{"formula": "Co3Al deposited on a-ZrO2", "xc": "r2SCAN", "remark": "a learned potential made the glass", "vacuum work function of the separated metal slab [eV]": 4.23, "work of adhesion Wad for rigid separation [J m-2]": 2.08}